Computed values

Calculations on WMo4Si3 (space group I4/mcm) with r2SCAN yield a wavelength of the dip in R(λ) of 580 nm and a reflectance at the dip of 50 %.